Calculations on a neutral silver-on-rubidium antisite (Ag_Rb) in Rb₂AgCoCl₆ (Fm3̄m) (40-atom cell, from the pure elements) with r²SCAN+rVV10 yield an energy of formation of 4.34 eV.
Calculations on a neutral vacancy on the germanium sublattice (V_Ge) (site 4 of 4) in Ge₃Si₄ (I4̄m2) (28-atom cell, Ge-rich) with HSE06 (remark: doubtful: it includes the strain energy of another functional's geometry) yield an energy of formation of 3.78 eV.
With HSE06, we obtain for a neutral vacancy on the nitrogen sublattice (V_N) (site 1 of 3) in Hf₅TiC₃N₃ (P3m1) (36-atom cell, from the pure elements) (remark: doubtful: it includes the strain energy of another functional's geometry) an energy of formation of 2.53 eV.
With LDA, we obtain for a neutral scandium-on-selenium antisite (Sc_Se) in Sc₅Se₄S (I4/m) (30-atom cell, from the pure elements) (remark: doubtful: it includes the strain energy of another functional's geometry) an energy of formation of 5.65 eV.
With r²SCAN+SOC, we obtain for a neutral N vacancy in Hf6N2O (P-31m) (27-atom cell, from the pure elements) (remark: doubtful: it includes the strain energy of another functional's geometry) an energy of formation of 3.49 eV.
With optPBE-vdW, we obtain for a neutral calcium-on-gold antisite (Ca_Au) in CaMg₂Au₂ (P4/mmm) (30-atom cell, from the pure elements) (remark: doubtful: it includes the strain energy of another functional's geometry) an energy of formation of 2.24 eV.
With PET-MAD-S 1.6 (machine-learned potential), we obtain for a neutral vacancy on the copper sublattice (V_Cu) (site 3 of 3) in AgCu₃Al₂ (P3m1) (54-atom cell, from the pure elements) an energy of formation of 0.79 eV.
Calculations on a neutral Mg vacancy (site 3 of 3) in Mg3PdCu (Cmcm) (30-atom cell, from the pure elements) with PBEsol yield an energy of formation of 1.58 eV.
Calculations on a neutral vacancy on the tellurium sublattice (V_Te) (site 4 of 5) in La₄BiTe₇ (P4̄m2) (24-atom cell, from the pure elements) with PBEsol yield an energy of formation of 3.34 eV.
Calculations on a neutral vacancy on the tantalum sublattice (V_Ta) (next to 3 Al, 12 Cr and 1 Ta) in HfTa₂Cr₈Al (P3m1) (36-atom cell, from the pure elements) with optB86b-vdW (remark: doubtful: it includes the strain energy of another functional's geometry) yield an energy of formation of 5.14 eV.
Calculations on a neutral vacancy on the oxygen sublattice (V_O) (site 6 of 6) in SrBiNO₅ (P1) (32-atom cell, from the pure elements) with PBEsol yield an energy of formation of 1.48 eV.
With HSE06, we obtain for a neutral phosphorus-on-arsenic antisite (P_As) (site 3 of 4) in InGa₅P₂As₄ (Pmm2) (24-atom cell, from the pure elements) (remark: doubtful: it includes the strain energy of another functional's geometry) an energy of formation of -0.08 eV.